low-density a-InGaZnO4 (ρ = 5.24 g/cm³), In atom (bonded to 5 O; 3.77 Å from the defect) at interstitial H (charge -1; as H on metal; nearest metals In at 1.8 Å, In at 1.9 Å, Zn at 2.8 Å, Zn at 3.0 Å and Zn at 3.3 Å) by LAK on r2SCAN geometries (remark: such values missed their lab check, which had only other elements; a learned potential made the glass; usually not the lowest form at this charge; includes a lasting rearrangement of the glass) → ¹¹⁵In quadrupole coupling C_Q (eQV_zz/h) 257 MHz